Calculated properties

HSE06 with spin-orbit coupling where it matters, over all directions gives rhombohedral Ge6AsTe6Br3 [No. 160] (carriers: electrons) a me* of 0.56 m_0.